Calculated properties

Compound, Symmetry, Case, Functional, Remark, Result, lab value
GeS2, I-42d, -, DFT (PBEsol), -, bulk elastic modulus 22 GPa, GeS2 (amorphous): bulk modulus = 13.5 GPa
NbMoN, P4/nmm, -, OFR2, doubtful: it includes the strain energy of another functional's geometry, ΔHf -0.94 eV/atom, -
NaSbSe2, R-3m, -, r2SCAN meta-GGA, -, mass density 4.863 g/cm^3; mean nearest-neighbour distance 2.926 Å; a-axis lattice constant 4.122 Å; lattice parameter c 21.07 Å; average distance from Sb to its 6 nearest neighbors 2.894 Å, "NaSbSe2 (β, NaCl type, high-temperature modification, Fm-3m): density = 4.73 g/cm³ (X-ray density)"
InBiTeSe, R-3m, 2 + 2 superlattice, r2SCAN meta-GGA, -, mass density 7.084 g/cm^3; mean nearest-neighbour distance 3.101 Å; a-axis lattice constant 4.418 Å; lattice parameter c 44.13 Å; average distance from Te to its 6 nearest neighbors 3.216 Å; average distance from Se to its 6 nearest neighbors 3.078 Å, -